PBEsol ΔSCF on r2SCAN+rVV10 geometries gives a surface O atom (bonded to 2 Hf, and to Cl of the adsorbate; 0.1 Å above the adsorbate-free surface's top heavy atom) beside intact adsorbed Cl2 on clean monoclinic HfO2(001) slab (areal coverage of 0.95 per square nanometer) (remark: its lab check passed, but had no case like this; the surface is metastable, as it has a lower form; partly dissociated, with a bond stretched by over 18%; at best metastable, as a reacted form is lower; a bond of the surface opens) a core-level O 1s binding energy (from the vacuum level of the adsorbate-free surface, calibrated to one measured line) of 536.90 eV and a core-level O 1s binding-energy shift (relative to the substrate's own line) of 0.71 eV. HSE06 ΔSCF on r2SCAN+rVV10 geometries predicts that an O atom (in CH4InO; bonded to H and In; accepting an H bond from O) of the adsorbed product of the step O-InMe2* + H2O → O-InMe(OH)* + CH4 (earlier: InMe3 binds at O-H and loses Me as CH4) on hydroxylated cubic bixbyite In2O3(111) (3.4 bridging OH/nm²) (areal coverage of 0.56 per square nanometer) (remark: its lab check passed, but had no case like this; the product may have lower forms) has a core-level O 1s binding energy (from the vacuum level of the adsorbate-free surface, calibrated to one measured line) of 535.79 eV and a core-level O 1s binding-energy shift (relative to the substrate's own line) of 1.97 eV. HSE06 ΔSCF on r2SCAN+rVV10 geometries gives an O atom (in C5H7NiO2; bonded to C and Ni; one of 2 alike) of the adsorbed product of the step O-H* + Ni(acac)2 → O-Ni(acac)* + Hacac on α-cristobalite SiO2(101) slab with single (Q3) silanols at a coverage of 4.9 nm⁻² (areal coverage of 0.61 per square nanometer) (remark: its lab check passed, but had no case like this; the product may have lower forms) a core-level O 1s binding energy (from the vacuum level of the adsorbate-free surface, calibrated to one measured line) of 537.53 eV and a core-level O 1s binding-energy shift (relative to the substrate's own line) of -0.42 eV. HSE06 ΔSCF on r2SCAN+rVV10 geometries gives an O atom (bonded to 2 Si of the surface) of reacted RuO4 (split into ORu (on Ge and Si), 2 × O (on Ge and Si) and O (on Si)) on Si0.5Ge0.5(100)-p(2×2) (clean, asymmetric-dimer model) (areal coverage of 0.82 per square nanometer) (remark: its lab check passed, but had no case like this; one random arrangement of the alloy; other products may be lower) a core-level O 1s binding energy (from the vacuum level of the adsorbate-free surface, calibrated to one measured line) of 536.35 eV. PBEsol ΔSCF on r2SCAN+rVV10 geometries predicts that an O atom (in C5H7CuO2; bonded to C and Cu, and to W of the surface) of the adsorbed product of the step Cu(acac)2 → Cu(acac)* + acac* on W(110) (clean surface) (areal coverage of 0.88 per square nanometer) (remark: its lab check passed, but had no case like this; the product may have lower forms) has a core-level O 1s binding energy (from the Fermi level, calibrated to one measured line) of 531.03 eV. HSE06 ΔSCF on r2SCAN+rVV10 geometries gives an O atom (in C8H19O3Ti; bonded to C and Ti; one of 2 alike) of the adsorbed product of the step O-Ti(OtBu)3* + H2O → O-Ti(OH)(OtBu)2* + tBuOH (earlier: Ti(OtBu)4 binds at O-H and loses OtBu as tBuOH) on hydroxylated anatase TiO2(001), with 4.7 terminal OH per nm² (coverage 0.78 per nm²) (remark: its lab check passed, but had no case like this; the real surface's full reconstruction is left out; the product may have lower forms) a core-level O 1s binding energy (from the vacuum level of the adsorbate-free surface, calibrated to one measured line) of 536.51 eV and a core-level O 1s binding-energy shift (relative to the substrate's own line) of 0.76 eV. PBEsol ΔSCF on r2SCAN+rVV10 geometries gives a surface O atom (bonded to Ga, and to Ta of the adsorbate; accepting an H bond from O; 0.4 Å below the adsorbate-free surface's top heavy atom) beside the adsorbed product of the step O-H* + Ta(NMe2)5 → O-Ta(NMe2)4* + HNMe2 on hydroxylated β-Ga2O3(010), with 5.8 terminal OH and 5.8 bridging OH per nm² (coverage 0.73 per nm²) (remark: its lab check passed, but had no case like this; the product may have lower forms) a core-level O 1s binding energy (from the vacuum level of the adsorbate-free surface, calibrated to one measured line) of 534.81 eV and a core-level O 1s binding-energy shift (relative to the substrate's own line) of -0.96 eV. r2SCAN ΔSCF on r2SCAN+rVV10 geometries predicts that a surface O atom (bonded to H and Zn, and to Sn of the adsorbate; donating an H bond to O; 0.6 Å above the adsorbate-free surface's top heavy atom) beside the adsorbed product of the step O-H* + Sn(tBu)(NMe2)3 → O-Sn(tBu)(NMe2)2* + HNMe2 on hydroxylated wurtzite ZnO(0001), with 5.6 bridging OH per nm² (coverage 0.92 per nm²) (remark: its lab check passed, but had no case like this; the slab has an unscreened polarization field; the slab's own field lowers the top's lines by roughly 0.2 eV against the substrate's; the product may have lower forms) has a core-level O 1s binding energy (from the vacuum level of the adsorbate-free surface, calibrated to one measured line) of 534.38 eV, a core-level O 1s binding-energy shift (relative to the substrate's own line) of 1.11 eV and an initial-state part of the O 1s shift (relative to the substrate's own line) of 0.27 eV. r2SCAN ΔSCF on r2SCAN+rVV10 geometries predicts that a surface O atom (bonded to 2 La, and to Ta of the adsorbate; 0.2 Å above the adsorbate-free surface's top heavy atom) beside the adsorbed product of the step O-H* + TaCl5 → O-TaCl4* + HCl on hydroxylated hexagonal La2O3(0001) with a surface OH concentration of 10.0 × 10¹⁴ cm⁻² (areal coverage of 0.83 per square nanometer) (remark: its lab check passed, but had no case like this; one of several forms of this termination; the surface is metastable, as it has a lower form; the product may have lower forms; a little less sure, as it converged slowly) has a core-level O 1s binding energy (from the vacuum level of the adsorbate-free surface, calibrated to one measured line) of 535.72 eV. r2SCAN ΔSCF on r2SCAN+rVV10 geometries gives an O atom (in C6H19N3OTa; bonded to H and Ta; accepting an H bond from O, donating an H bond to O) of the adsorbed product of the step O-Ta(NMe2)4* + H2O → O-Ta(NMe2)3(OH)* + HNMe2 (earlier: Ta(NMe2)5 binds at O-H and loses NMe2 as HNMe2) on amorphous Ta2O5 bearing 4.7 OH groups per square nanometer (areal coverage of 0.79 per square nanometer) (remark: its lab check passed, but had no case like this; one small patch, and a learned potential made the glass; the surface is metastable, as it has a lower form; the product may have lower forms) a core-level O 1s binding energy (from the vacuum level of the adsorbate-free surface, calibrated to one measured line) of 535.98 eV, a core-level O 1s binding-energy shift (relative to the substrate's own line) of 0.75 eV, an initial-state part of the O 1s shift (relative to the substrate's own line) of -0.25 eV and a final-state (screening) part of the O 1s shift (relative to the substrate's own line) of 1.00 eV. RPBE ΔSCF on r2SCAN+rVV10 geometries predicts that an O atom (bonded to Ru) of intact adsorbed RuO4 on Pt(111) (clean surface) (areal coverage of 0.94 per square nanometer) (remark: its lab check passed, but had no case like this; a charge-transfer final state, so the main line may lie higher) has a core-level O 1s binding energy (from the Fermi level, calibrated to one measured line) of 529.20 eV. r2SCAN ΔSCF on r2SCAN+rVV10 geometries gives an O atom (in C3H7O; bonded to C, and to Si of the surface) of reacted AlMe2(OiPr) (split into Al (on N), 2 × CH3 (on Si) and C3H7O (on Si)) on clean β-Si3N4(0001) surface (areal coverage of 0.67 per square nanometer) (remark: its lab check passed, but had no case like this; the surface is metastable, as it has a lower form; other products may be lower) a core-level O 1s binding energy (from the vacuum level of the adsorbate-free surface, calibrated to one measured line) of 537.44 eV. PBEsol ΔSCF on r2SCAN+rVV10 geometries predicts that an O atom (in C5MoO5; bonded to C; one of 2 alike) of reacted Mo(CO)6 (split into C5MoO5 (on Ni) and CO (on Ni)) on bare Ni(111) (coverage 1.20 per nm²) (remark: its lab check passed, but had no case like this; other products may be lower; a charge-transfer final state, so the main line may lie higher) has a core-level O 1s binding energy (from the Fermi level, calibrated to one measured line) of 532.21 eV. PBEsol ΔSCF on r2SCAN+rVV10 geometries gives a surface O atom (bonded to 3 Cu, and to Si of the adsorbate; 0.2 Å above the adsorbate-free surface's top heavy atom) beside reacted Si2Cl6 (split into Cl4Si2 (on Cu and O) and 2 × Cl (on Cu)) on clean (111)-oriented Cu2O surface (areal coverage of 0.81 per square nanometer) (remark: its lab check passed, but had no case like this; another termination may be more stable; the surface is metastable, as it has a lower form; other products may be lower) a core-level O 1s binding energy (from the vacuum level of the adsorbate-free surface, calibrated to one measured line) of 536.77 eV and a core-level O 1s binding-energy shift (relative to the substrate's own line) of 0.77 eV. r2SCAN ΔSCF on r2SCAN+rVV10 geometries gives a surface O atom (bonded to 2 Zr, and to Ti of the adsorbate; 0.1 Å above the adsorbate-free surface's top heavy atom) beside reacted Ti(OiPr)4 (split into C9H21O3Ti (on O and Zr) and C3H7O (on Zr)) on clean monoclinic ZrO2(-111) slab (areal coverage of 0.56 per square nanometer) (remark: its lab check passed, but had no case like this; other products may be lower) a core-level O 1s binding energy (from the vacuum level of the adsorbate-free surface, calibrated to one measured line) of 534.97 eV, a core-level O 1s binding-energy shift (relative to the substrate's own line) of -0.18 eV, an initial-state part of the O 1s shift (relative to the substrate's own line) of -0.15 eV and a final-state (screening) part of the O 1s shift (relative to the substrate's own line) of -0.03 eV. r2SCAN ΔSCF on r2SCAN+rVV10 geometries predicts that an O atom (bonded to C and Si, and to Cu of the surface; one of 2 alike) of intact adsorbed Si(OMe)4 on Cu(111) (clean surface) (areal coverage of 1.14 per square nanometer) (remark: its lab check passed, but had no case like this) has a core-level O 1s binding energy (from the Fermi level, calibrated to one measured line) of 532.97 eV. PBEsol ΔSCF on r2SCAN+rVV10 geometries gives a surface O atom (bonded to H and 2 Al, and to B of the adsorbate; level with the adsorbate-free surface's top heavy atom) beside the adsorbed product of the step O-H* + O-BCl2* → (O)2BCl* + HCl (earlier: BCl3 binds at O-H and loses Cl as HCl) on hydroxylated α-Al2O3 (0001) facet with bridge-bonded OH at a surface concentration of 15.3/nm² (areal coverage of 0.73 per square nanometer) (remark: its lab check passed, but had no case like this; the product may have lower forms) a core-level O 1s binding energy (from the vacuum level of the adsorbate-free surface, calibrated to one measured line) of 537.04 eV and a core-level O 1s binding-energy shift (relative to the substrate's own line) of 2.70 eV. PBEsol ΔSCF on r2SCAN+rVV10 geometries predicts that an O atom (in HO2; bonded to O, and to C of the surface) of reacted O2 (turned into HO2 (with H from the slab, on C)) on C-terminated (000-1) surface of 4H-SiC with one hydrogen atom adsorbed on each terminal C (areal coverage of 1.02 per square nanometer) (remark: other products may be lower; less sure, as electrons probably drifted into a level that the hole pulls down) has a core-level O 1s binding energy (from the vacuum level of the adsorbate-free surface, calibrated to one measured line) of 536.62 eV. PBEsol ΔSCF on r2SCAN+rVV10 geometries gives an O atom (bonded to N and Ga of the surface; accepting an H bond from N) of reacted atomic O (turned into H2NO (with NH2 from the slab, on Ga)) on NH2/H-terminated GaN(10-10) (one NH2 on each top-layer Ga, one H on each top-layer N) (areal coverage of 1.01 per square nanometer) (remark: its lab check passed, but had no case like this; other products may be lower) a core-level O 1s binding energy (from the vacuum level of the adsorbate-free surface, calibrated to one measured line) of 535.83 eV. HSE06 ΔSCF on r2SCAN+rVV10 geometries predicts that a surface O atom (bonded to 4 Mg, and to Ta of the adsorbate; 0.7 Å above the adsorbate-free surface's top heavy atom) beside intact adsorbed TaCl5 on bare MgO(100) (coverage 0.71 per nm²) (remark: its lab check passed, but had no case like this; a bond of the surface opens) has a core-level O 1s binding energy (from the vacuum level of the adsorbate-free surface, calibrated to one measured line) of 535.27 eV and a core-level O 1s binding-energy shift (relative to the substrate's own line) of 1.58 eV. PBEsol ΔSCF on r2SCAN geometries predicts that an O atom (bonded to 3 Hf at 1.99 to 2.31 Å; 2.7 Å from the defect's centre; 4.0 Å into the amorphous HfO2 from the electrode's outer plane) at interstitial O (1.9 Å into the amorphous HfO2 from the electrode's outer plane) in a stack of amorphous HfO2 capacitor with TiN(001) electrodes (remark: atoms' shifts narrowly missed their lab check; one small model of the interface; the stack has a lower, rebuilt form; includes a wider rearrangement of the stack; atoms move off their sites; the oxide's binding energies are probably too high) has a core-level O 1s binding energy (from the Fermi level, calibrated to one measured line) of 530.71 eV. PBEsol ΔSCF on r2SCAN+rVV10 geometries predicts that a surface O atom (bonded to 3 Ir, and to Al of the adsorbate; 0.1 Å above the adsorbate-free surface's top heavy atom) beside intact adsorbed Al(NMe2)3 on (2×2) phase of fcc-site O on Ir(111) at 1/4 ML coverage (areal coverage of 0.98 per square nanometer) (remark: its lab check passed, but had no case like this) has a core-level O 1s binding energy (from the Fermi level, calibrated to one measured line) of 531.02 eV. r2SCAN ΔSCF predicts that an O atom (bonded to 2 Mo at 1.97 to 2.08 Å and 1 La at 2.21 Å; bonded to the added La; 1.3 Å outside the electrode's outer plane) at La on Mo's site (1.6 Å into the amorphous SiO2 from the electrode's outer plane) in a stack of Mo(110)/a-SiO2/Mo(110) MIM structure with 1.8 added oxygen atoms per nm² (remark: atoms' shifts narrowly missed their lab check; one small model of the interface; the stack has a lower, rebuilt form; includes a wider rearrangement of the stack; atoms move off their sites; the oxide's binding energies are probably too high) has a core-level O 1s binding energy (from the Fermi level, calibrated to one measured line) of 530.06 eV.